Computed values

Within r2SCAN with the coupling to phonons, Ti7N6 [R-3, No. 148] is found to have a r2SCAN Sommerfeld coefficient of 14.53 mJ/(mol K²).
Within r2SCAN with the coupling to phonons, TmZnGa [P63mc] is found to have a r2SCAN Sommerfeld coefficient of 0.88 mJ/(mol K²).
Cu5CdSn2Te4Se4 [P-42m] was studied in r2SCAN with the coupling to phonons, where its r2SCAN Sommerfeld coefficient equals 13.36 mJ/(mol K²).
Within r2SCAN with the coupling to phonons, Ge2Mo2N5 [P63/mmc, No. 194] is found to have a r2SCAN Sommerfeld coefficient of 3.56 mJ/(mol K²).
Tm2ReAl3 [P63/mmc, No. 194] was studied in r2SCAN with the coupling to phonons, where its r2SCAN Sommerfeld coefficient equals 8.11 mJ/(mol K²).
Within r2SCAN with the coupling to phonons, Y4As3 [R-3m, No. 166] is found to have a r2SCAN Sommerfeld coefficient of 7.44 mJ/(mol K²).
AlB2-type TaB2 [P6/mmm] was studied in r2SCAN with the coupling to phonons, where its r2SCAN Sommerfeld coefficient equals 4.65 mJ/(mol K²).
NdZn2Ga2 [I4/mmm] was studied in r2SCAN with the coupling to phonons, where its r2SCAN Sommerfeld coefficient equals 3.85 mJ/(mol K²).
Sc2WOs3 [P63/mmc] was studied in r2SCAN with the coupling to phonons, where its r2SCAN Sommerfeld coefficient equals 22.49 mJ/(mol K²).
V5WSi2 [P-4m2, No. 115] was studied in r2SCAN with the coupling to phonons, where its r2SCAN Sommerfeld coefficient equals 46.17 mJ/(mol K²).
Nb2Ge [Cmce] was studied in r2SCAN with the coupling to phonons, where its r2SCAN Sommerfeld coefficient equals 6.27 mJ/(mol K²).
Nd7Th [Fm-3m, No. 225] was studied in r2SCAN with the coupling to phonons, where its r2SCAN Sommerfeld coefficient equals 47.94 mJ/(mol K²).
BeNbTe [Cmcm, No. 63] was studied in r2SCAN with the coupling to phonons, where its r2SCAN Sommerfeld coefficient equals 5.99 mJ/(mol K²).
Within r2SCAN with the coupling to phonons, Ac3Os [R-3c, No. 167] is found to have a r2SCAN Sommerfeld coefficient of 6.25 mJ/(mol K²).